When rhombohedral Ca2Sc8Pt9 in #166 (temperature: 1200) is calculated with PET-MAD, by classical dynamics, the mean CLTE, 300 K to 1200 K (MD, universal potential) is 15.3 10⁻⁶/K.

When orthorhombic Re23OsAl24Si24 in #38 (temperature: 1200) is calculated with PET-MAD, by classical dynamics, the mean CLTE, 300 K to 1200 K (MD, universal potential) is 8.7 10⁻⁶/K.

When skutterudite-type nickel triphosphide (temperature: 1200) is calculated with PET-MAD, by classical dynamics, the mean CLTE, 300 K to 1200 K (MD, universal potential) is 11.1 10⁻⁶/K.

When Ba2Sc2O5 in P4/mmm (temperature: 1200) is calculated with PET-MAD, by classical dynamics, the mean CLTE, 300 K to 1200 K (MD, universal potential) is 13.6 10⁻⁶/K.